Computed values

BaIrF6 (space group R-3m, rhombohedral), point defect La_{Ba}, 1 in 8 by r²SCAN (remark: doubtful: the run may have ended in a false, metastable or unconverged electronic or spin state) → substitution energy -2.66 eV
NbPd2Al3 (space group P4/mmm), V substituting for Nb, 1 in 4 by r²SCAN → substitution energy 0.45 eV
V8Ru (space group I4/mmm, tetragonal), point defect Nb_{V} (next to 2 Ru and 6 V), 1 in 24 by r²SCAN → substitution energy 0.35 eV
SrCo2PAs (space group I4mm, tetragonal), point defect Ir_{Co}, 1 in 10 by r²SCAN (remark: doubtful) → substitution energy -0.21 eV
Ti3Zn3N (space group Fd-3m, cubic), point defect P_{N}, 1 in 4 by SevenNet-l3i5 (machine-learned potential) → substitution energy 1.53 eV
ordered Mg0.75Cd0.25O (space group Pmn21, orthorhombic), point defect Ga_{Cd}, 1 in 4 by BEEF-vdW (remark: doubtful: it includes the strain energy of another functional's geometry) → substitution energy -0.47 eV
MgScCrS4 (space group Imma, orthorhombic), point defect Hf_{Sc}, 1 in 4 by TM (remark: doubtful: it includes the strain energy of another functional's geometry) → substitution energy 1.15 eV
Hf10In3Sb3 (space group P-62m, hexagonal), point defect Ga_{In}, 1 in 6 by GGA-PBEsol → substitution energy -0.86 eV
Li2MgMnF6 (space group R3, rhombohedral), point defect Pb_{Li} (site 1 of 2), 1 in 8 by HSE (remark: doubtful: it includes the strain energy of another functional's geometry) → substitution energy 6.01 eV
MoVS3Se (space group P1), Ta substituting for Mo (next to 4 S and 2 Se), 1 in 4 by SevenNet-l3i5 (machine-learned potential) (remark: doubtful: it includes the strain energy of another functional's geometry) → substitution energy -0.41 eV
SrBi2Al2O7 (space group R32, rhombohedral), point defect Pb_{Bi}, 1 in 8 by GGA-PBEsol → substitution energy 1.65 eV
CdGa5Al5O16 (space group Cm, monoclinic), point defect Zn_{Ga} (site 3 of 4), 1 in 5 by r²SCAN → substitution energy 2.97 eV
Mo2Ga2C (space group P63/mmc, hexagonal), point defect Si_{Mo}, 1 in 16 by WC (remark: doubtful: it includes the strain energy of another functional's geometry) → substitution energy 2.57 eV
LaAuSb (space group P63/mmc, hexagonal), point defect As_{Sb}, 1 in 12 by BLYP+D3(BJ) (remark: doubtful: it includes the strain energy of another functional's geometry) → substitution energy -0.14 eV
ZrPtSi (space group P31m, trigonal), point defect Bi_{Si} (next to 3 Pt and 6 Zr), 1 in 9 by PET-OMAD-S (machine-learned potential) → substitution energy 2.77 eV
HfCo2NiSi5 (space group P3m1), Sn substituting for Si (site 5 of 5), 1 in 20 by r²SCAN → substitution energy 1.12 eV
Sr2Rh2Ga3 (space group C2/m), Cu substituting for Rh, 1 in 8 by HSE → substitution energy 1.34 eV
La3Ga (space group P63/mmc, hexagonal), point defect Si_{Ga}, 1 in 6 by r²SCAN → substitution energy -0.16 eV
WPt4 (space group C2/m, monoclinic), point defect Zn_{Pt}, 1 in 24 by HSE (remark: doubtful: it includes the strain energy of another functional's geometry) → substitution energy -0.82 eV
ordered BaMg0.5Zn1.5Ga2 (space group C222, orthorhombic), point defect Co_{Zn} (5-fold site), 1 in 9 by GGA-PBEsol → substitution energy 0.71 eV
Rb2CdGe (space group Cmcm), As substituting for Ge, 1 in 8 by GGA-PBEsol (remark: doubtful) → substitution energy -0.80 eV
TaNb3Mo (space group P-1), V substituting for Ta, 1 in 6 by BEEF-vdW (remark: doubtful: it includes the strain energy of another functional's geometry) → substitution energy 0.26 eV
ordered Cd0.2Hg0.8Te (space group I-4, tetragonal), point defect As_{Te} (next to 4 Hg), 1 in 15 by r²SCAN → substitution energy 1.01 eV
RuAl3 (space group P42/mnm), B substituting for Al (9-fold site), 1 in 24 by GGA-PBEsol → substitution energy 2.07 eV